DFT results

| Crystal | Space group | Case | Method | Result |
|---|---|---|---|---|
| W2Se3Te | C2/m | - | rVV10 | formation energy -0.32 eV per atom |
| NiCoF4 | Cmmm | +3.6% isotropic strain within the (001) plane | PBE0 | calculated energy band gap 5.40 eV |